wurtzite AlN [P63mc], S on N's site next to Zr on Al's site, charge +1, spin 1/2, about Cs symmetry, nucleus: Al with 4 N at 1.86 to 1.90 Å, 3.23 Å from the atom with the most spin, mean of 2 alike by r2SCAN on HSE06 geometries (remark: the sign means little, as η is near 1) => quadrupole coupling eQVzz/h of ²⁷Al -2.84 MHz